Simulation summary

Within PET-OMat-S (machine-learned potential), ordered In$_{0.8}$Ga$_{0.2}$As$_{0.2}$P$_{0.8}$ in R3m is found to have a bulk modulus of 58 GPa.
Zn2CdO3 in Immm was studied in r2SCAN, where its enthalpy of formation equals -1.39 eV per atom.